Ir₄Ti₄Zr₅ (I4/m, #87) by r²SCAN => reflectivity for light of wavelength 450 nm 45 %, reflectivity for light of wavelength 550 nm 51 %, reflectivity for light of wavelength 633 nm 53 %, reflectivity for light of wavelength 650 nm 53 %